First-principles data

formula; symmetry; system; method; remark; top zone-centre optical mode [cm⁻¹]
SnGeO4; I-4m2, no. 119; -1.2% uniaxial deformation along [001]; PBE+D3(BJ); without LO-TO splitting; 750